## BaAu2In2 (space group No. 62), (112) surface plane
r2SCAN results
E_surf: 0.70 J/m²

## ScIr32In15B32 (space group No. 12), (021) surface plane
r2SCAN results
E_surf: 1.68 J/m²

## RbSbS3 (space group No. 4), (011) surface plane
r2SCAN+rVV10 results
E_surf: 0.28 J/m²

## NbBrCl4 (space group P-1), (1-10) surface
r2SCAN+rVV10 results
E_surf: 0.12 J/m²

## Ag8Cd3HfGe4Te12Se4 (space group No. 8), (10-1) surface plane
r2SCAN+rVV10 results
E_surf: 0.33 J/m²

## Cu11In9 (space group No. 10), (10-1) surface plane
r2SCAN results
E_surf: 1.03 J/m²

## ScTi2PN (space group Cmcm), (130) surface
r2SCAN results
E_surf: 1.54 J/m²

## Mg4Mo2O9 (space group No. 15), (10-2) surface plane
r2SCAN results
E_surf: 0.95 J/m²

## Sc5SiTe5 (space group No. 8), (100) surface plane
r2SCAN results
E_surf: 0.43 J/m²

## Ag8Cd3Ge4TaTe12Se4 (space group No. 8), (100) surface plane
r2SCAN+rVV10 results
E_surf: 0.35 J/m²

## Ca11Al14O32 (space group C2), (021) surface
r2SCAN results
E_surf: 1.21 J/m²

## Ba3SrTi4O12 (space group No. 107), (310) surface plane
r2SCAN+rVV10 results
E_surf: 1.42 J/m²

## LiSr3TaO6 (space group No. 167), (01-12) surface plane
r2SCAN results
E_surf: 1.05 J/m²

## InAlTe3 (space group No. 9), (20-1) surface plane
r2SCAN results
E_surf: 0.37 J/m²

## Zr10In3Sb3 (space group No. 189), (10-10) surface plane
r2SCAN results
E_surf: 1.49 J/m²

## CsCl-type TiTc, (210) surface plane
r2SCAN results
E_surf: 2.82 J/m²